Simulation summary

With r²SCAN, we obtain for monoclinic BiCu4In3 (space group C2/c) a ΔHf of 0.03 eV/atom. With rVV10, we obtain for triclinic CNiO5 (space group P1) (spiral order, spins rotating in 90° steps) a magnetization M of 0.00 μ_B/atom. With SevenNet-l3i5 (machine-learned potential), we obtain for tetragonal FePd8 (space group I4/mmm) (remark: without LO-TO splitting) a top zone-centre optical mode of 193 cm⁻¹. Calculations on cubic Ta5W3 (space group Im-3m) with optB86b-vdW yield a theoretical bandgap energy of 0.00 eV. Calculations on orthorhombic Co5CuTi6 (space group Cmmm) with BLYP yield a magnetization M of 0.23 μ_B/atom. With GGA-PBEsol, we obtain for orthorhombic Mn4O9P2 (space group Pnma) a volume per atom of 12.7 Å³ per atom. Calculations on an isolated sheet of S2Zr with GGA-PBEsol yield an E_vac − E_CBM of 5.35 eV. Calculations on Sc2GeO5 (space group C2/c) with AM05 yield a conduction-band effective mass of 1.08 mₑ.